Calculations on Al(CH$_3$)$_3$F_ads + MoO$_2$F_ads → Al(CH$_3$)$_2$F_ads + MoO$_2$(CH$_3$)F_ads over Mo(110) with harmonic transition-state theory on rev-vdW-DF2 (remark: this method missed its lab check on barriers; a pose with a barely broken bond is lower; close to its periodic image, so may depend on the cell's size; only an estimate, as no saddle converged) yield a log10 of the site-normalized backward rate constant in s⁻¹ at unit coverages, 300 °C of 6.4.